ZnNi2O4 (zinc nickel oxide) (I41/a, tetragonal); r²SCAN+U shifted to the HSE06 gap; refractive index at 589 nm (across c): 3.70; refractive index at 589 nm (along c): 3.31